Al₂SnS₄ (space group I422) by DFT (r2SCAN) => density 3.15 g/cm³, energy above competing phases 58 meV/atom, cohesive energy 4.17 eV/atom
Be₄CdPo₅ (space group I-4) by SCAN => formation energy -0.1 eV per atom
Cu₂FeS₃ (space group Cc) by DFT (r2SCAN) => volume 18 Å³ per atom
MgIn10Se10S6 (space group R-3m) by r2SCAN+rVV10 => formation energy -0.8 eV per atom
HfW₃Cl₁₀ (space group Pnnm) by hybrid DFT (HSE06) => calculated least direct gap 3.86 eV
TaW₂Co₂NiB₃ (space group P2₁/c), (1 1 0) slab, spin-paired calculation by DFT (r2SCAN) => surface energy 3.7 J/m²
CsTcO₂F₄ (space group Cm) by r2SCAN+rVV10 => density 4.06 g/cm³, cohesive energy 4.37 eV/atom
Hg3CdTe2S2 (space group C2) by r2SCAN+rVV10 => bulk modulus 51 GPa